When trigonal BaSi2 [P-3m1] ([11-20]–[0001] shear strain: +4.5%) is calculated with WC (remark: doubtful), the average Fermi velocity is 5.712 10⁵ m/s.
When δ-TaN [Fm-3m] is calculated with DFT (LDA), the average Fermi velocity is 10.58 10⁵ m/s.